First-principles data

Within strained cells' stresses (r²SCAN+rVV10), CsInTe2 [I-42d] (temperature: 300, bands: hse06, carriers: electrons, doping: 19) is found to have a longitudinal elastic constant supplied to AMSET of 29 GPa.
Y3InTe6 [Cmc21] (temperature: 900, bands: hse06, carriers: holes, doping: 19) was studied in strained cells' stresses (r²SCAN), where its longitudinal elastic constant supplied to AMSET equals 70 GPa.
Within strained cells' stresses (r²SCAN+rVV10), PdS2 [C2/c] (temperature: 600, bands: hse06, carriers: electrons, doping: 19) is found to have a longitudinal elastic constant supplied to AMSET of 120 GPa.
Within strained cells' stresses (r²SCAN+rVV10), CdI [P63/mmc] (temperature: 600, bands: hse06, carriers: holes, doping: 19) is found to have a longitudinal elastic constant supplied to AMSET of 27 GPa.